First-principles data

With r2SCAN+rVV10, we obtain for the MnIr3 (111) surface (Pm-3m) (6.5 Å thick film) a work function of 5.15 eV.
With AM05, we obtain for the La5FeAg2 (010) surface (Pbam) (12.2 Å thick film) a work function of 2.30 eV.